Calculated properties

| Formula | Symmetry | Case | Method | Average Bader charge of 2 O atoms 1.4 Å from the defect center [e] | q_Bader(O) for one atom 2.8 Å from the defect center [e] | Average Bader charge of 2 O atoms 2.9 Å from the defect center [e] | q_Bader(Y) for one atom 3.0 Å from the defect center [e] | q_Bader(O) for one atom 3.1 Å from the defect center [e] | q_Bader(O) for one atom 3.2 Å from the defect center [e] |
|---|---|---|---|---|---|---|---|---|---|
| cubic O3Y2 | Ia-3 | defect pair of Y-site Ca and Y-site Hf, charge 0, on the Y site with 6 O at 2.25 to 2.33 Å and the Y site with 6 O at 2.28 Å | DFT (r2SCAN) | -1.42 | -1.46 | -1.44 | 2.20 | -1.46 | -1.44 |